First-principles data

the (111) intermetallic ZrGa surface (Cmcm) was studied in r2SCAN, where its work function φ equals 4.29 eV.

Within PBEsol, the (001) intermetallic Y₃Ag₃Ga₈ surface (Immm) is found to have a work function φ of 3.84 eV.

the (001) intermetallic Y₂CuIn₈ surface (P4/mmm) was studied in r2SCAN, where its work function φ equals 4.30 eV.

Within r2SCAN+rVV10, the (0001) surface of InGaO2 (R-3m) is found to have a work function φ of 4.05 eV.

Within r2SCAN, the (110) Heusler LiRhGa₂ surface is found to have a work function φ of 3.86 eV.

Within PBEsol, the (311) intermetallic NdIr₂ surface (Fd-3m) is found to have a work function φ of 3.84 eV.

Within r2SCAN, the (31-2) surface of Sc₂Zr₃N₄ (scandium zirconium nitride) (C2/m) is found to have a work function φ of 2.76 eV.

The (10-10) surface of Hf₃Ti₂Sb₃ (hafnium titanium antimonide) (P6₃/mcm) was studied in r2SCAN, where its work function φ equals 4.38 eV.

The (015) surface of WMn₂B₄ (tungsten manganese boride) (Immm) was studied in r2SCAN, where its work function φ equals 4.54 eV.

Within r2SCAN, the (201) L10-ordered MnGa surface is found to have a work function φ of 4.33 eV.

The (20-25) surface of Zr2ZnAl3 (R-3m) was studied in r2SCAN, where its work function φ equals 3.84 eV.

Within r2SCAN, the (100) surface of Co₆Sn₂B (cobalt tin boride) (Fm-3m) is found to have a work function φ of 4.39 eV.

Within r2SCAN, the (130) surface of V3GaN (Cmcm) is found to have a work function φ of 4.35 eV.

Within PBEsol, the (103) ditungsten boride surface (I4/mcm) is found to have a work function φ of 4.74 eV.

The (10-10) surface of Zr2SnC MAX phase (P63/mmc) was studied in r2SCAN, where its work function φ equals 3.73 eV.

the (131) Sc₆As₅Se surface (C2/m) was studied in r2SCAN, where its work function φ equals 3.83 eV.

Within r2SCAN+rVV10, the (141) surface of Zr₃S (zirconium sulfide) (P4₂/n) is found to have a work function φ of 3.75 eV.

Within r2SCAN+rVV10, the (130) surface of PbTb₅Te₄ (lead terbium telluride) (I4/m) is found to have a work function φ of 3.30 eV.

The (001) surface of Tm₄HfN₅ (thulium hafnium nitride) (I4/m) was studied in r2SCAN, where its work function φ equals 1.84 eV.

Within r2SCAN, the (11-20) intermetallic Sc₂Pd₃Ga surface (P-3m1) is found to have a work function φ of 3.82 eV.

Within r2SCAN, the (20-21) intermetallic Ag₃In₂ surface (P-3m1) is found to have a work function φ of 4.20 eV.

the (20-1) intermetallic NpRuGa₂ surface (P2₁/m) was studied in r2SCAN, where its work function φ equals 4.08 eV.

Within r2SCAN, the (110) intermetallic Sr₃Au₈Sn₃ surface (Pnnm) is found to have a work function φ of 3.87 eV.

Within r2SCAN, the (20-21) intermetallic BaPd₅ surface (P6/mmm) is found to have a work function φ of 3.72 eV.